Calculated properties

We ran DFT-LDA on Si<sub>Ge</sub> (next to 6 Os and 3 Sc) in ScOsGe (P-62m) (1 out of 9) and found that its density of states within about 0.4 eV of the Fermi level is 0.293 states/eV per atom.
When neutral Te<sub>Zn</sub> (site 6 of 6) in MgZn<sub>6</sub>Te<sub>7</sub> (R3m) (supercell size: 42 atoms) is calculated with ωB97X, the calculated widest gap near the Fermi level is 5.463 eV and the calculated gap between filled and empty levels is 5.463 eV.
When C substituting for N (site 4 of 6) in Sc2In3AlN6 (Pmm2) (1 in 12) is calculated with r²SCAN+D3(BJ)-ATM, the substitution energy is 3.8 eV.
We ran GGA-PBEsol on a (010)-oriented film of SrWO<sub>4</sub> (around 12 Å in thickness, indices relative to the ordered structure's axes, outermost O exchanged for Se) and found that its ionization energy is 5.7 eV.
We ran WC on V<sub>8</sub>Ru(101) surface (I4/mmm) (8.4 Å thin film) and found that its density of states within about 0.2 eV of the Fermi level is 1.259 states/eV per atom.
We ran r²SCAN on MgSc<sub>4</sub>PtCu<sub>2</sub>(10-10) surface (R-3m) (6.7 Å thin film) and found that its calculated band gap is 0.0 eV.
When neutral V<sub>In</sub> (site 4 of 4) in In<sub>4</sub>GaAl<sub>2</sub>N<sub>7</sub> (Cm) (supercell size: 28 atoms, reference: pure elements) is calculated with DFT-LDA (remark: doubtful: it includes the strain energy of another functional's geometry), the formation energy is 6.5 eV.
When Cd<sub>3</sub>Zn<sub>2</sub>SeTe<sub>4</sub>(100) surface (I-4m2) (4.4 Å thin film) is calculated with HSE, the calculated smallest direct gap is 2.437 eV.
When SrLaAgSe<sub>3</sub>(001) surface (P2<sub>1</sub>/m) (9.7 Å thin film) is calculated with GGA-PBEsol, the ionization energy is 4.8 eV.
When Na<sub>3</sub>Li<sub>3</sub>Zn<sub>2</sub>NiO<sub>6</sub> (P31m) is calculated with r²SCAN+rVV10, the magnetic moment is 0.1 μB per atom.
We ran MVS on In substituting for Ag (site 1 of 3) in SrAg6As2 (P4/mmm) (1 in 24) and found that its density of states within about 0.4 eV of the Fermi level is 0.298 states/eV per atom.
When Ni2As (Fm-3m) is calculated with HSE, the calculated band gap is 0.0 eV.
We ran MS0 on a two-dimensional (2D) nanosheet of ReMo2S4Se2 (Cm, No. 8) (2 layers thick) and found that its work function is 4.1 eV.
When B8Fe6NiPt (C2) is calculated with r²SCAN, the density of states within about 0.4 eV of the Fermi level is 0.472 states/eV per atom, the spin polarisation near the Fermi level is -39.65 % and the largest spin moment on one atom is 1.719 μB.
When the (100) surface of TaNbW6 (Imm2) (7.9 Å film) is calculated with HSE12s (remark: doubtful: it includes the strain energy of another functional's geometry), the surface energy is 4.3 J/m².
When neutral H<sub>i</sub> in Hf<sub>4</sub>Se<sub>5</sub>Te<sub>3</sub> (Pm) (supercell size: 24 atoms, reference: pure elements) is calculated with vdW-DF3-opt1 (remark: doubtful: it includes the strain energy of another functional's geometry), the formation energy is 0.8 eV.